Simulation summary

## wurtzite AlAs in P63mc
DFT-r2SCAN results
r2SCAN electronic dielectric constant: 8.18
lab value: AlAs (zincblende, F-43m): electronic permittivity 8.16

## PKU-5 (Al4B6O15)
DFT-r2SCAN results
r2SCAN electronic dielectric constant: 2.58

## SrIF in R-3m, No. 166
DFT-r2SCAN results
r2SCAN electronic dielectric constant: 2.96

## Ca2Mg2CuP3 in P63/mmc
DFT-r2SCAN results
r2SCAN electronic dielectric constant: 8.54

## NaTl2ScF6 in Fm-3m, No. 225
DFT-r2SCAN results
r2SCAN electronic dielectric constant: 2.92

## Na2SeO4 in Fddd
DFT-r2SCAN results
r2SCAN electronic dielectric constant: 2.39

## K2SrBr4 in I-42d, No. 122
DFT-r2SCAN results
r2SCAN electronic dielectric constant: 2.92

## xenotime YPO4
DFT-r2SCAN results
r2SCAN electronic dielectric constant: 3.12